DFT results

Compound & Case & Theory & Remark & ⁹³Nb Fermi contact hyperfine coupling a_iso [MHz] \\
\hline
diamond cubic Si & Nb interstitial (Nbᵢ), charge +1, spin 1, about C3v symmetry, nucleus: Nb with 10 Si at 2.44 to 2.81 Å, part of the defect and with the most spin & DD-PBE0 on HSE06 geometries & transition-metal guests' couplings missed their lab check; sensitive to the k-mesh; much of the isotropic part may be the PAW potential's error; the PAW potential put a test molecule's isotropic part far off; the orbital term is left out, and may be large & -44.4 \\